DFT results

## Li3BeF5 [No. 162]
DFT-r2SCAN results
volume: 10.3 Å³/atom